Simulation summary

Q: What does r²SCAN+SOC give for YPdZnGe<sub>2</sub> [I-4m2]?
A: The formation energy is -0.70 eV per atom.

Q: What does LDA give for Cd<sub>2</sub>MgZn<sub>3</sub>S<sub>6</sub> [P1] (remark: doubtful: it includes the strain energy of another functional's geometry)?
A: The formation energy is -0.98 eV per atom.

Task: estimate the AM05 result for ZnNi<sub>2</sub>Cu<sub>3</sub> [P6/mmm].
Answer: formation energy 0.13 eV per atom

Task: estimate the HSE06 result for barium yttrium tantalate (Ba<sub>2</sub>YTaO<sub>6</sub>) [C2/m].
Answer: formation energy -3.34 eV per atom

Task: estimate the PBEsol result for CaAg<sub>2</sub>In [Fm-3m].
Answer: formation energy -0.31 eV per atom

Task: estimate the r2SCAN result for wurtzite aluminum antimonide [P6<sub>3</sub>mc].
Answer: formation energy -0.26 eV per atom
In experiments on AlSb (sphalerite, F-43m), the formation enthalpy is -12.44 kcal/mol, or -0.2697 eV/atom (298 K, extrapolated from 800 K with constant ΔCp, solid-electrolyte emf).

Task: estimate the HSE06 result for BaTiP<sub>2</sub>O<sub>8</sub> [P-3m1].
Answer: formation energy -2.86 eV per atom

Task: estimate the LAK result for PtPdAgSb [F-43m] (remark: doubtful: it includes the strain energy of another functional's geometry).
Answer: formation energy -0.17 eV per atom

Task: estimate the SevenNet-0 (machine-learned potential) result for Na5Sn2 [R-3m].
Answer: formation energy -0.20 eV per atom

Q: What does PET-OMat-S (machine-learned potential) give for BeZnS<sub>2</sub> [P-4m2]?
A: The formation energy is -0.92 eV per atom.

Task: estimate the r2SCAN result for Na<sub>2</sub>InGaS<sub>4</sub> [I-42m].
Answer: formation energy -1.08 eV per atom

Q: What does revTPSS give for KAlSiO4 [I-4]?
A: The formation energy is -2.79 eV per atom.
Experimentally, K2Al2Si2O8 (phase not stated) has a formation enthalpy of -4217.1 kJ/mol (298 K).